DFT results

An O atom (bonded to 1 In and 3 Zn; 2.83 Å from the defect) at an O vacancy holding two H (charge +2; as one H on metal and a hydroxyl; the missing O was bonded to 3 In; nearest metals In at 2.0 Å, In at 2.1 Å, In at 2.3 Å, Zn at 3.1 Å and In at 3.2 Å) in InGaZnO4 in the amorphous phase was studied in DFT-r2SCAN (remark: not checked against measurements; a learned potential made the glass; without the cell's charged background, about 0.2 eV higher per unit of positive charge; with the core hole its sign may differ), where its initial-state O 1s binding-energy shift (relative to its element's mean in the defect-free film) equals 0.13 eV and its initial-state O 1s binding-energy shift (relative to the same atom without the defect) equals -0.07 eV.